Calculated properties

Within DFT (r2SCAN), Y2IrPd3In2 (P3m1) is found to have a 5s orbital population per In atom (occupied states) of 1.2, an occupied In 5s band center relative to the Fermi level of -6.11 eV, a 5p orbital population per In atom (occupied states) of 2.1 and an occupied In 5p band center relative to the Fermi level of -3.04 eV.
Ti2CrPd (P4/mmm) was studied in DFT (r2SCAN), where its site-averaged Cr spin moment ms in atom-centred spheres equals 1.22 μ_B.
C9H4S4 (C2/c) was studied in r²SCAN+rVV10, where its valence-band separation Ev1 − Ev2 equals 0.00 eV.
Within DFT (r2SCAN), Nb3Cu2N (P4132) is found to have an Im ε_inter at ħω = 0.5 eV of 92, an Im ε_inter at ħω = 0.75 eV of 53, an Im ε_inter at ħω = 1 eV of 40, an Im ε_inter at ħω = 1.25 eV of 31, an Im ε_inter at ħω = 1.5 eV of 30 and an Im ε_inter at ħω = 2 eV of 25.
Ni8P (I4/mmm) was studied in DFT (r2SCAN), where its average Bader volume per Ni atom equals 10.1 Å3 and its average Bader volume per P atom equals 12.6 Å3.
Within r²SCAN+rVV10, Y6As5Te (C2/m) is found to have an occupied Te 5s band center relative to the Fermi level of -12.47 eV, a 5p orbital population per Te atom (occupied states) of 4.5 and an occupied Te 5p band center relative to the Fermi level of -4.09 eV.
Within DFT (r2SCAN), Hf2ZrRu3 (P4/mmm) is found to have an average Bader volume per Hf atom of 12.9 Å3, an average Bader volume per Zr atom of 12.9 Å3 and an average Bader volume per Ru atom of 21.1 Å3.
Fe2(CO3)3 (R3) was studied in r²SCAN+U, where its C15 equals -2.9 GPa.